Computed values

RbLiBr2 in Immm, (100) surface, 8.5 Å film
functional: HISS
theoretical bandgap: 5.57 eV

ScHfZr$_6$ in P$\bar{6}$m2, hexagonal, tungsten atom occupying a zirconium lattice site (WZr) (site 1 of 2), substituted fraction x = 1/18
functional: r²SCAN
lattice parameter a: 6.439 Å
c lattice constant: 5.091 Å
⟨d⟩ from the doped site to its 12 NNs: 3.124 Å
change in average atomic volume: -2.062 %